Q: What does PBEsol+SOC give for a hafnium-on-zirconium substitution in Ir₅ZrP [P4/mmm, No. 123] (1/4 substitution)?
A: The substitution energy E_sub is -0.2 eV.

Task: estimate the BEEF-vdW result for a silicon-on-carbon substitution (site 1 of 2) in NbHf₄C₂N₃ [Cm, No. 8] (1/6 substitution) (remark: doubtful: it includes the strain energy of another functional's geometry).
Answer: substitution energy E_sub 4.0 eV

Task: estimate the PET-OMat-S (machine-learned potential) result for a copper-on-magnesium substitution in Ti₂MgCaO₆ [R3, No. 146] (1/4 substitution).
Answer: substitution energy E_sub 5.0 eV

Task: estimate the PBEsol result for Pb substituting for Ag in CsAgTeS3 [P21/c] (1 in 4) (remark: doubtful).
Answer: substitution energy E_sub 0.5 eV

Task: estimate the MS-B86bl result for an arsenic-on-phosphorus substitution (site 1 of 2) in HfY₅P₆ [C2/m, No. 12] (1/18 substitution) (remark: doubtful: it includes the strain energy of another functional's geometry).
Answer: substitution energy E_sub 0.3 eV

Task: estimate the r²SCAN result for an aluminum-on-germanium substitution (3-fold site) in PtLaGe₂ [P2₁/m, No. 11] (1/16 substitution).
Answer: substitution energy E_sub 0.2 eV

Task: estimate the HSE06 result for Mg substituting for Ca in CaSO4 [P6422] (1 in 6) (remark: doubtful: it includes the strain energy of another functional's geometry).
Answer: substitution energy E_sub 2.4 eV

Task: estimate the MS1 result for a gallium-on-tin substitution in SnMg₂SiP₄ [I-4, No. 82] (1/8 substitution) (remark: doubtful: it includes the strain energy of another functional's geometry).
Answer: substitution energy E_sub 0.7 eV

Q: What does vdW-DF-cx give for a magnesium-on-tin substitution in Sn₂In₃CoCa₃ [P-62m, No. 189] (1/6 substitution) (remark: doubtful: it includes the strain energy of another functional's geometry)?
A: The substitution energy E_sub is 1.0 eV.

Q: What does PET-OMat-S (machine-learned potential) give for a calcium-on-ruthenium substitution in rutile-type ruthenium oxide (1/8 substitution)?
A: The substitution energy E_sub is -2.9 eV.

Q: What does r²SCAN+rVV10 give for As substituting for Se in TaPtSe2Te2 [P-3m1] (1 in 8)?
A: The substitution energy E_sub is 0.4 eV.

Task: estimate the SevenNet-l3i5 (machine-learned potential) result for a carbon-on-nitrogen substitution (next to 4 Al) in Al₃Ga₂N₄P [I-4m2, No. 119] (1/20 substitution).
Answer: substitution energy E_sub 2.9 eV

Task: estimate the r²SCAN+D3(BJ) result for P substituting for Se (site 4 of 4) in Pt5SSe4Te5 [P3m1] (1 in 12).
Answer: substitution energy E_sub 0.3 eV

Task: estimate the r²SCAN+rVV10 result for an arsenic-on-phosphorus substitution in Fe₂SrP₄ [I4/mmm, No. 139] (1/16 substitution).
Answer: substitution energy E_sub 0.7 eV

Task: estimate the OFR2 result for an iridium-on-silicon substitution in Co₃Si [P6₃/mmc, No. 194] (1/6 substitution) (remark: doubtful: it includes the strain energy of another functional's geometry).
Answer: substitution energy E_sub 1.6 eV

Q: What does r²SCAN give for a tungsten-on-hafnium substitution (next to 6 C) in ZrHfCN [P3m1, No. 156] (1/8 substitution)?
A: The substitution energy E_sub is 1.7 eV.

Task: estimate the SevenNet-l3i5 (machine-learned potential) result for a copper-on-ruthenium substitution (next to 4 Al, 6 Ru and 4 Ta) in Al₄Ru₅Ta [P4/mmm, No. 123] (1/20 substitution).
Answer: substitution energy E_sub 0.7 eV

Task: estimate the WC result for a rhenium-on-tungsten substitution (site 1 of 2) in monoclinic tungstic oxide [P2₁/c, No. 14] (1/8 substitution) (remark: doubtful: it includes the strain energy of another functional's geometry).
Answer: substitution energy E_sub 2.1 eV

Q: What does MACE-MPA-0 (machine-learned potential) give for an iron-on-palladium substitution in Ni₂PdCo [P-6m2, No. 187] (1/9 substitution)?
A: The substitution energy E_sub is -0.4 eV.

Task: estimate the r²SCAN+rVV10 result for a nickel-on-copper substitution in Cu₂AuPd₅ [I4/mmm, No. 139] (1/8 substitution).
Answer: substitution energy E_sub 0.4 eV

Q: What does r²SCAN+SOC give for a boron-on-carbon substitution (next to 2 Nb and 2 Si) in NbSi₂C₃ [Cm, No. 8] (1/15 substitution)?
A: The substitution energy E_sub is 0.5 eV.

Q: What does MACE-MPA-0 (machine-learned potential) give for a chlorine-on-selenium substitution (site 1 of 2) in Ca₅SrSe₆ [C2/m, No. 12] (1/18 substitution)?
A: The substitution energy E_sub is 0.1 eV.

Q: What does r²SCAN give for Ti substituting for Zr (next to 2 N and 2 Ru) in Zr4RuN2 [Cmcm] (1 in 16)?
A: The substitution energy E_sub is 0.3 eV.

Task: estimate the HSE06 result for a zinc-on-copper substitution in chalcopyrite copper gallium selenide (1/10 substitution) (remark: doubtful: it includes the strain energy of another functional's geometry).
Answer: substitution energy E_sub 0.9 eV

Task: estimate the PBEsol result for a sodium-on-potassium substitution in AlKFr₂Cl₆ [Fm-3m, No. 225] (1/4 substitution).
Answer: substitution energy E_sub 0.4 eV

Q: What does r²SCAN give for a copper-on-cobalt substitution (next to 6 Fe and 2 Mn) in Co₆Fe₅Mn [C2/m, No. 12] (1/12 substitution)?
A: The substitution energy E_sub is 1.1 eV.

Task: estimate the r²SCAN result for a cadmium-on-indium substitution (site 2 of 4) in SnInAu [Cm, No. 8] (1/12 substitution).
Answer: substitution energy E_sub 0.0 eV

Task: estimate the PBEsol result for a ruthenium-on-platinum substitution (site 3 of 4) in Pd₃Pt₄TiSi₈ [Pm, No. 6] (1/8 substitution).
Answer: substitution energy E_sub 0.1 eV

Task: estimate the PBEsol result for a phosphorus-on-tellurium substitution (site 1 of 6) in Hg₂Cd₃MgTe₆ [P1, No. 1] (1/12 substitution).
Answer: substitution energy E_sub 1.4 eV

Q: What does PBEsol give for a sulfur-on-carbon substitution in LuB₂C [Pbam, No. 55] (1/8 substitution)?
A: The substitution energy E_sub is 1.7 eV.

Q: What does PBEsol give for a zinc-on-indium substitution in InPd₆Sb [P-6m2, No. 187] (1/6 substitution)?
A: The substitution energy E_sub is 0.5 eV.

Task: estimate the PBEsol result for S substituting for Cl in BaVO3Cl [Pnma] (1 in 8).
Answer: substitution energy E_sub 3.3 eV